Computed values

vdW-DF-cx gives Co2AgCu (space group Cm) (remark: doubtful: it includes the strain energy of another functional's geometry) a ΔHf of 0.3 eV atom⁻¹.